First-principles data

Q: What does GGA-PBEsol give for Al3Ir3Ti2HfMg3 [Imm2]?
A: The average volume per atom is 15.3 Å3/atom.

Q: What does r2SCAN+D4 give for MgZn4O5 (magnesium zinc oxide) [R3m]?
A: The average volume per atom is 11.7 Å3/atom.

Q: What does LAK give for MgAl2Si2 (magnesium aluminum silicide) [P-3m1]?
A: The average volume per atom is 19.1 Å3/atom.

Task: estimate the r²SCAN result for InAl4N5 [R-3m] (at 12 GPa).
Answer: average volume per atom 8.7 Å3/atom

Q: What does PET-OMat-S (machine-learned potential) give for LiHfIrGe [F-43m]?
A: The average volume per atom is 15.3 Å3/atom.

Task: estimate the rev-vdW-DF2 result for YZr2N3 [P-3m1].
Answer: average volume per atom 12.7 Å3/atom

Q: What does SCAN give for ZrNi2Sb [P63/mmc]?
A: The average volume per atom is 15.6 Å3/atom.

Q: What does GGA-PBEsol give for intermetallic Pt5Pb [Cmmm]?
A: The average volume per atom is 16.2 Å3/atom.

Task: estimate the r²SCAN result for BVO4 [I41/amd].
Answer: average volume per atom 7.9 Å3/atom

Task: estimate the CHGNet 0.3.0 (machine-learned potential) result for intermetallic TiAu5 [Cmmm].
Answer: average volume per atom 17.7 Å3/atom

Q: What does HSE03 give for Sn3Si5GeC3 [Cm]?
A: The average volume per atom is 18.2 Å3/atom.

Task: estimate the BEEF-vdW result for CsMgSbBr6 [P312].
Answer: average volume per atom 41.1 Å3/atom